Calculated properties

strontium platinum silicide (SrPt₄Si₄) (#97), (110) facet | DFT-r2SCAN | surface formation energy: 1.19 J m⁻²
CsSrP (P4/nmm) | DFT-r2SCAN | modulus of rigidity: 9 GPa | elastic modulus (E): 24 GPa
CeAgSn (P63mc) | DFT-r2SCAN | largest local moment: 1.06 μ_B | spontaneous magnetization: 0.00 T | magnitude of the spin polarization at the Fermi level: 0.00 % | energy of the lowest non-ferromagnetic order relative to the ferromagnetic state: -7 meV per magnetic atom
DyNbO4 (I41/a), interstitial Fe | the study of a defect (r²SCAN, against HSE06's band edges) | ΔH_f of the defect at E_F = E_VBM + E_g/2 in its most favorable growth limit: 1.29 eV | interstitial formation energy at mid-gap (elemental reference): 1.29 eV
Rb2MgSnTe4 (I-42m), (110) surface | DFT-r2SCAN (remark: may be polar) | surface formation energy: 0.59 J m⁻²
Fe-Ni compound Fe₅Ni₃ (#123), elements: metals | DFT-r2SCAN | lowest energy change on exchanging the positions of two dissimilar atoms: 0.13 eV
Dy4SeS3 (P63/mmc) | DFT-r2SCAN | volume: 21.6 A^3/atom
chromium titanium tantalum oxide (CrTiTaO₆) (#102) | r²SCAN+U | decomposition energy per O₂ released: 7.18 eV per molecule | mass of O₂ liberated in step 1 per unit mass of starting material: 2.1 %
calcium bismuth chromium oxide (Ca₂BiCrO₆) (#36) | DFT-r2SCAN (remark: the magnetic order is undecided) | largest local moment: 0.77 μ_B | spontaneous magnetization: 0.08 T | energy of the lowest non-ferromagnetic order relative to the ferromagnetic state: 0.0 meV per magnetic atom
Zr-Fe-Al compound ZrFeAl (#63) | DFT-r2SCAN (remark: the magnetic order is undecided) | net spin moment: 0.00 Bohr magnetons per atom
Ge, H interstitial (Hᵢ) | r²SCAN, against HSE06's band edges | E_C − E_D: 0.37 eV | deepest defect energy level (above the VBM or below the CBM, whichever is closer): 0.37 eV | acceptor charge transition level referenced to the VBM: 0.40 eV | E_f(H_i⁺, E_F = E_VBM): 1.89 eV
Sc4ZrO (C2/c) | DFT-r2SCAN | net spin moment: 0.00 Bohr magnetons per atom
rubidium ruthenium oxide (Rb₂RuO₄) (#62), neutral vacancy on the O sublattice (V_O), O-rich | DFT-r2SCAN | E_f: 1.99 eV
CaCu2Al (P63/mmc) | DFT-r2SCAN | net spin moment: 0.00 Bohr magnetons per atom
orthorhombic Fe₂Mo₃O₁₂, neutral vacancy on the Mo sublattice (V_Mo) | r²SCAN+U | change in total supercell magnetisation on introducing a vacancy: 0.00 μ_B
CsVN2 (Fd-3m) | DFT-r2SCAN | ρ_calc: 4.89 g/cm³ | energy relative to the most stable decomposition products: -198 meV per atom | E_coh: 4.69 eV/atom